DFT results

Compound & System & Functional & Remark & Activation barrier from reactants adsorbed at infinite separation [eV] \\
\hline
the reaction H2* + Br* → HBr* + H* on Al-terminated γ-TiAl(110) & - & optB88-vdW//rev-vdW-DF2 & the same calculation in rev-vdW-DF2 missed its lab check; only an estimate, as no saddle converged & 1.52 \\
reaction Ru(dmpd)2* + O* → Ru(CH3C(CH)CHC(CH2)CH3)(dmpd)* + OH* on Ru(10-15) & dmpd: 2,4-dimethylpentadienyl & RPBE//rev-vdW-DF2 & a much lower path may exist & 1.57 \\
reaction step from MoOF$_4$* and Si(CH$_3$)$_3$* to MoOF$_3$* and SiF(CH$_3$)$_3$* on the Mo(110) facet & - & RPBE//rev-vdW-DF2 & only an estimate, as no saddle converged & 0.58 \\
CHC + O → C2 + OH reaction with all species adsorbed on Rh(211) & - & optB88-vdW//rev-vdW-DF2 & the same calculation in rev-vdW-DF2 missed its lab check & 2.09 \\